First-principles data

According to r²SCAN+rVV10, the (103) surface plane of Sn$_4$In$_8$Cd$_3$OsAs$_{16}$ in I$\bar{4}$m2, No. 119 has a surface energy of 0.70 J m⁻².

At the DFT-r2SCAN level, the (221) surface of Nb3Ir in Pm-3n shows a surface energy of 2.93 J m⁻².

According to r²SCAN+rVV10, the (110) surface plane of KGe$_3$Te$_4$ in Cmmm, No. 65 (remark: perhaps lowered by a distortion) has a surface energy of 0.20 J m⁻².

At the r²SCAN+U+rVV10 level, the (21-1) surface of AgCuF3 in P21/c shows a surface energy of 0.62 J m⁻².

At the DFT-PBEsol level, the (001) surface plane of Sc-Ti-Pt compound Sc$_2$TiPt$_3$ in Immm, No. 71 shows a surface energy of 1.31 J m⁻².

According to DFT-r2SCAN, the (100) surface plane of ordered In$_{0.0625}$Ga$_{0.9375}$N in Im$\bar{3}$m, No. 229 has a surface energy of 0.55 J m⁻².

At the r²SCAN+rVV10 level, the (011) surface plane of Y-Ir-Ga compound Y$_2$IrGa$_3$ in Pmc2$_1$, No. 26 shows a surface energy of 1.41 J m⁻².

At the r²SCAN+D4 level, the (010) surface plane of holmium telluride HoTe$_3$ in Cmcm, No. 63 shows a surface energy of 0.16 J m⁻².

According to DFT (LDA), the (111) surface plane of alpha-V$_2$C has a surface energy of 3.39 J m⁻².

At the DFT-r2SCAN level, the (0001) surface plane of zirconium carbide Zr$_3$C$_2$ in R$\bar{3}$m, No. 166 shows a surface energy of 1.35 J m⁻².

At the DFT-r2SCAN level, the (301) surface of Cu3Ru4O12 in Im-3 shows a surface energy of 1.51 J m⁻².

According to DFT-r2SCAN, the (121) surface plane of hafnium ruthenium silicide HfRuSi in Ima2, No. 46 has a surface energy of 2.49 J m⁻².

According to DFT-r2SCAN, the (100) surface plane of Ga$_4$GeS$_4$ in Pa$\bar{3}$, No. 205 has a surface energy of 0.73 J m⁻².

At the DFT-r2SCAN level, the (10-11) surface of AlB2-type HfB2 in P6/mmm shows a surface energy of 3.05 J m⁻².

According to DFT-r2SCAN, the (001) surface plane of niobium chromium silicide Nb$_4$CrSi$_3$ in I4/mcm, No. 140 has a surface energy of 2.32 J m⁻².

At the DFT-r2SCAN level, the (101) surface of Co2NiGe2 in Pmma shows a surface energy of 1.83 J m⁻².

According to r²SCAN+rVV10, the (110) surface plane of ordered Hg$_{0.75}$Cd$_{0.25}$S in I$\bar{4}$2m, No. 121 has a surface energy of 0.42 J m⁻².

According to r²SCAN+rVV10, the (001) surface plane of antiperovskite Sr$_3$GeO in Pnma, No. 62 (remark: perhaps lowered by a distortion) has a surface energy of 0.75 J m⁻².

According to DFT-r2SCAN, the (001) surface plane of Sc-Zr-Sn compound ScZrSn in P4/nmm, No. 129 has a surface energy of 0.79 J m⁻².

According to DFT-r2SCAN, the (102) surface plane of CdAg$_2$SiTe$_4$ in I$\bar{4}$2m, No. 121 has a surface energy of 0.29 J m⁻².

According to DFT-r2SCAN, the (10$\bar{1}$2) surface plane of barium calcium oxide Ba$_2$CaO$_3$ in P$\bar{3}$m1, No. 164 has a surface energy of 0.39 J m⁻².

At the DFT-r2SCAN level, the (110) surface plane of gallium molybdenum oxide Ga$_2$MoO$_6$ in P4$_2$/mnm, No. 136 shows a surface energy of 0.57 J m⁻².

According to DFT-r2SCAN, the (201) surface of Na2In2SiS6 in Cc (remark: perhaps lowered by a distortion) has a surface energy of 0.42 J m⁻².

At the DFT-r2SCAN level, the (11$\bar{1}$) surface plane of tantalum ruthenium silicide Ta$_{11}$RuSi$_{24}$ in C2, No. 5 shows a surface energy of 2.02 J m⁻².

At the DFT-r2SCAN level, the (01$\bar{1}$) surface plane of magnesium mercury molybdenum sulfide Mg$_8$Hg$_3$MoS$_{12}$ in P1, No. 1 shows a surface energy of 0.51 J m⁻².

At the DFT-r2SCAN level, the (110) surface plane of ruthenium gallium silicide Ru$_{16}$GaSi$_{15}$ in Fm$\bar{3}$m, No. 225 shows a surface energy of 1.75 J m⁻².

At the DFT-r2SCAN level, the (01$\bar{1}$8) surface plane of Ti-Ni-Zn compound Ti$_3$Ni$_4$Zn in R$\bar{3}$m, No. 166 (NM calculation) shows a surface energy of 1.83 J m⁻².

According to DFT-r2SCAN, the (10$\bar{1}$1) surface plane of Chevrel phase Mo$_6$CaS$_8$ has a surface energy of 0.54 J m⁻².

At the DFT-r2SCAN level, the (103) surface plane of Cu$_{32}$Ba$_{16}$O$_{31}$S in Imm2, No. 44 shows a surface energy of 0.72 J m⁻².

At the r²SCAN+rVV10 level, the (01-12) surface of Cs3Bi2I6Cl3 in P-3m1 shows a surface energy of 0.19 J m⁻².

At the r²SCAN+rVV10 level, the (13$\bar{1}$) surface plane of C$_2$HN$_7$O$_6$ in P2$_1$/c, No. 14 shows a surface energy of 0.17 J m⁻².

According to DFT-r2SCAN, the (110) surface plane of Fe-Co compound Fe$_4$Co$_5$ in I4/mmm, No. 139 has a surface energy of 2.69 J m⁻².